- Sc2BiSe [P6_3/mmc]: vdW-DF-cx magnetization M 0.00 Bohr magnetons per atom
- MnSnF6 [R-3]: r²SCAN magnetization M 0.00 Bohr magnetons per atom
- AgZn2InTe4 [I-4]: r²SCAN magnetization M 0.00 Bohr magnetons per atom
- RaS [Fm-3m]: r²SCAN+rVV10 magnetization M 0.00 Bohr magnetons per atom
- AgCuAl2S4 [I-4]: rev-vdW-DF2 magnetization M 0.00 Bohr magnetons per atom
- Na2CaP4O12 [P4/nbm]: r²SCAN magnetization M 0.00 Bohr magnetons per atom
- BiSe4S [P2/m]: rev-vdW-DF2 magnetization M 0.00 Bohr magnetons per atom
- HgZnSn2As4 [I-4]: HSE06+D3 magnetization M 0.00 Bohr magnetons per atom
- ZnGaAsS [R3m]: r²SCAN magnetization M 0.00 Bohr magnetons per atom
- hexagonal Y2O2S [P-3m1]: HSE magnetization M 0.00 Bohr magnetons per atom
- AgGe3Te4 [Pm]: r²SCAN+rVV10 magnetization M 0.00 Bohr magnetons per atom
- KSrVO4 [Pnma]: r²SCAN+rVV10 magnetization M 0.00 Bohr magnetons per atom